DFT results

## amorphous oxide of Ga and Zn in the atomic ratio 1:2, Zn atom (bonded to 4 O; 3.99 Å from the defect) at an O vacancy (charge +2; the missing O was bonded to 1 Ga and 2 Zn; nearest metals Zn at 1.9 Å, Ga at 2.2 Å, Zn at 2.6 Å, Ga at 3.2 Å and Ga at 3.9 Å)
r²SCAN results
remark: such values missed their lab check; a learned potential made the glass; includes a lasting rearrangement of the glass
nuclear quadrupole coupling constant C_Q of ⁶⁷Zn: 20.2 MHz
quadrupole asymmetry parameter η: 0.77